Computed values

compound	case	method	remark	isotropic ¹¹⁵In HFCC [MHz]	principal hyperfine parameter Aii of ¹¹⁵In (smallest in magnitude) [MHz]	middle eigenvalue of the In-115 hyperfine matrix (ordered by magnitude) [MHz]	largest-magnitude eigenvalue of the In-115 hyperfine matrix [MHz]
amorphous InGaZnO4 (cooled at 3 K/ps)	In atom (neighbours O at 2.05, 2.08, 2.08, 2.27 and 2.48 Å; nearest metal In at 3.17 Å; 4.04 Å from the defect) at an O vacancy (charge +1; the missing O was bonded to 2 In and 1 Zn; nearest metals In at 2.0 Å, In at 2.1 Å, Zn at 2.1 Å, Ga at 2.9 Å and Zn at 3.4 Å)	LAK on r²SCAN geometries	not checked against measurements; a learned potential made the glass; the isotropic part lacks core polarization; this form is never the stable one in HSE06	121	117	117	129